{"formula": "Hf3TiS8", "sg": "P2/m", "case": "neutral S vacancy (site 2 of 3), 24-atom cell, from the pure elements", "xc": "rev-vdW-DF2", "ΔEf [eV]": 3.02}
{"formula": "Cd2HgS2Te", "sg": "P3m1", "case": "(11-20) surface, 8.6 Å film", "xc": "DFT-PBEsol", "VBM depth below vacuum [eV]": 5.54}
{"formula": "AuSe (gold monoselenide)", "case": "(010)-oriented slab, about 8 Å thick", "xc": "DFT-r2SCAN", "VBM depth below vacuum [eV]": 5.04}
{"formula": "rhombohedral molybdenum disulfide", "case": "isolated sheet, 5 layers", "xc": "DFT (LDA)", "remark": "doubtful", "CBM depth below vacuum [eV]": 4.81, "experiment": "MoS2 (P63/mmc): electron affinity = 4 eV"}